DFT results

1. Hf3As (space group C2/c), (001) facet: r2SCAN meta-GGA work function 3.37 eV
2. perovskite InBiO3 (space group Pna21): r2SCAN meta-GGA bulk modulus 103 GPa